Computed values

Compound, System, Theory, Remark, Result
wurtzite GaN with Lu on 16.7% of the cation sites, "(0001) film at -3% biaxial strain, one quasi-random Ga40Lu8N48 cell, uniform polarization reversal through the layered hexagonal structure", DFT-PBEsol, not checked against measurements, polarisation switching barrier 545.5 meV per formula unit; energy difference between the reversed and initial states at fixed dopant positions 2.2 meV per formula unit; switched charge density along c divided by two (Ps) 136.6 μC/cm²
polar Pca2₁ ZrO2 containing In on 6.25% of cation sites together with compensating O-site vacancies on 1.56% of O sites, "zero stress, single Zr30In2O63 SQS cell, homogeneous polarization switching with polar and spacer layers interchanged", HSE06 on r2SCAN+rVV10 geometries, not checked against measurements, polarisation switching barrier 35.5 meV per formula unit
polar Pca2₁ HfO2 containing Ca on 3.12% of cation sites together with compensating O-site vacancies on 1.56% of O sites, "(001) film, 0% biaxial strain, Hf31CaO63 SQS cell, homogeneous polarization switching via Pbcm with O crossing the cation planes", r2SCAN+rVV10, not checked against measurements, polarisation switching barrier 167.9 meV per formula unit; energy difference between the reversed and initial states at fixed dopant positions -0.1 meV per formula unit; switched charge density along c divided by two (Ps) 66.5 μC/cm²
polar orthorhombic (Pca21) HfO2 with V on 12.5% of the cation sites and compensating vacancies on 3.12% of the cation sites, "stress-free, one quasi-random Hf27V4O64 cell, lowest unconstrained path found for polarization reversal in 32 formula units", DFT (r2SCAN), not checked against measurements, polarisation switching barrier 27.8 meV per formula unit
"Hf0.5Zr0.5O2:Ti (Pca2₁, Ti on 6.25% of cation sites)", "(111)-oriented film at -2% epitaxial strain, biaxial, one Hf15Zr15Ti2O64 special quasirandom structure, uniform switching through the t-phase", DFT (LDA), not checked against measurements, polarisation switching barrier 46.8 meV per formula unit; energy difference between the reversed and initial states at fixed dopant positions -0.1 meV per formula unit; switched charge density along c divided by two (Ps) 61.4 μC/cm²
polar Pca2₁ HfO2 containing Sr on 3.12% of cation sites together with compensating O-site vacancies on 1.56% of O sites, "(111)-oriented film at +2% epitaxial strain, biaxial, one Hf31SrO63 special quasirandom structure, uniform switching through the t-phase", DFT (r2SCAN), "not checked against measurements; the tetragonal structure is no minimum here, so the path may pass by others", polarisation switching barrier 49.5 meV per formula unit; energy difference between the reversed and initial states at fixed dopant positions 18.0 meV per formula unit; switched charge density along c divided by two (Ps) 41.8 μC/cm²
wurtzite ZnO with Mg on 50% of the cation sites, "stress-free, one quasi-random Zn24Mg24O48 cell, lowest unconstrained path found for polarization reversal in 48 formula units", DFT (r2SCAN), not checked against measurements; its saddle is one of uniform reversal, polarisation switching barrier 37.5 meV per formula unit
"wurtzite ZnO alloyed with Mg at 50% of cation sites, where Mg-containing and Mg-free basal cation planes alternate", "stress-free Zn24Mg24O48 supercell, coherent polarization reversal via the layered hexagonal structure", DFT-PBEsol, not checked against measurements, polarisation switching barrier 35.6 meV per formula unit; energy difference between the reversed and initial states at fixed dopant positions 0.1 meV per formula unit